| Crystal | Space group | Case | Functional | Remark | Result | measured |
|---|---|---|---|---|---|---|
| ordered Mg0.5Cd0.5S0.25Te0.75 | Cm | - | PET-OMAD-S+D3(BJ) (machine-learned potential) | - | bulk modulus B 45 GPa | - |
| FeZrF6 | Fm-3m | O substituting for F, 16.7% O | r²SCAN+rVV10 | - | total magnetic moment per cell 5 Bohr magnetons; largest local spin magnetic moment μ_spin 4.222 Bohr magnetons | - |
| Ru5Ni3Ir3Co | Imm2 | - | vdW-DF2 | - | magnetization M 0.1 μB/atom | - |
| Si7GeSn6 | Imm2 | neutral Sn-on-Si antisite (site 5 of 7), 28-atom cell | HSE03 | - | theoretical energy gap between occupied and unoccupied states 0.136 eV | - |
| ordered Ge1.5Si3.5C | Cm | neutral Si vacancy (site 4 of 7), 36 atoms/cell | DFT (r2SCAN) | - | near-Fermi-level density of states (DOS, window half-width ≈ 0.4 eV) 0.163 states/eV per atom | - |
| Cd3SSeTe(100) surface | Imm2 | film thickness 4.4 Å | DFT (r2SCAN) | - | electron affinity 3.6 eV | - |
| ordered In0.5Al0.5As0.375Sb0.625 | Cm | neutral As-on-Al antisite defect (next to 1 As and 3 Sb), 32 atoms per supercell, pure elements as reference | hybrid DFT (HSE06) | doubtful: it includes the strain energy of another functional's geometry | E_form 2.0 eV | - |
| FePt2 | I41/amd | (001) surface, 11.5 Å film | hybrid DFT (HSE06) | - | theoretical band gap 0.0 eV | - |
| ordered Cd0.5Hg0.5Se0.5Te0.5 | P-4m2 | Al incorporated on the Cd sublattice, substituted fraction x = 1/8 | DFT (PBEsol) | - | theoretical energy gap between occupied and unoccupied states 0.000 eV | - |
| IrPt | P4/nmm | Rh substituting for Ir, 1 in 16 | hybrid DFT (HSE06) | - | energy of substitution -0.2 eV | - |
| CdHgZnS3(100) surface | P21 | film thickness 18.1 Å | DFT (PBEsol) | - | electron affinity 4.6 eV | - |
| BaAuSn | Imm2 | neutral O in an interstitial position, 24 atoms per supercell, pure elements as reference | DFT (r2SCAN) | - | E_form -3.1 eV | - |
| Sr3Zn3Ga | P-1 | - | DFT (PBEsol) | without LO-TO splitting | highest Γ-point phonon frequency 174 cm⁻¹ | - |
| La2Cu6P3 | P31m | neutral P-on-Cu antisite (7-fold site), 33-atom cell | hybrid DFT (HSE06) | - | near-Fermi-level density of states (DOS, window half-width ≈ 0.4 eV) 0.267 states/eV per atom | - |
| InGa5AlAs7 | R3m | neutral As vacancy (site 5 of 7), 42-atom cell | vdW-DF-cx | doubtful | total magnetic moment per cell 0.000 Bohr magnetons; largest local spin magnetic moment μ_spin 0.000 Bohr magnetons | - |
| LaAg2Al2(100) surface | P4/nmm | film thickness 8.8 Å | DFT (PBEsol) | - | electron work function 3.9 eV | - |
| Rh(0001) surface | R-3m | film thickness 19.6 Å | hybrid DFT (HSE06) | - | electron work function 4.9 eV | Rh (Fm-3m): work function 4.58 eV (carefully out-gassed surface, thermionic emission) |
| Sc2Cu2Sn(101) surface | P4/mbm | film thickness 9.3 Å | DFT (r2SCAN) | - | γ_surf 1.5 J/m2 | - |
| CoAlSi | P21/m | neutral Co-on-Si antisite defect, 36 atoms per supercell, pure elements as reference | hybrid DFT (HSE06) | doubtful: it includes the strain energy of another functional's geometry | E_form 1.7 eV | - |
| AuSn4Sb3 | Pmn21 | - | hybrid DFT (HSE06) | - | near-Fermi-level density of states (DOS, window half-width ≈ 0.4 eV) 0.090 states/eV per atom | - |
| Ge4Si | I41/amd | neutral Si vacancy, 50-atom cell, Si-rich | WC | doubtful: it includes the strain energy of another functional's geometry | E_form 2.4 eV | - |
| SrMnP | P4/nmm | Fe incorporated on the Mn sublattice, substituted fraction x = 1/8 | SevenNet-0 (machine-learned potential) | - | energy of substitution 0.1 eV | - |
| SrCaMg8Ge6 | I4/mmm | - | revTPSS | doubtful: it includes the strain energy of another functional's geometry | E_f -0.4 eV atom⁻¹ | - |
| CoIn2Te4 | C2 | - | hybrid DFT (HSE06) | - | largest local spin magnetic moment μ_spin 2.386 Bohr magnetons | - |